Within r²SCAN+rVV10, a surface Si atom (bonded to F and 2 Si, and to C of the adsorbate; 1.4 Å below the adsorbate-free surface's top heavy atom) beside reacted hexafluorobutadiene (split into C4F5 (on Si) and F (on Si)) on fluorine-passivated Si(100)-2×1 surface with a single F on every dimer atom (at a coverage of 0.85/nm²) (remark: other products may be lower) is found to have a bond length Si-F of 1.62 Å, a shortest bond length Si-Si of 2.36 Å, a longest bond length Si-Si of 2.37 Å and a bond length Si-C (to the adsorbate) of 1.86 Å.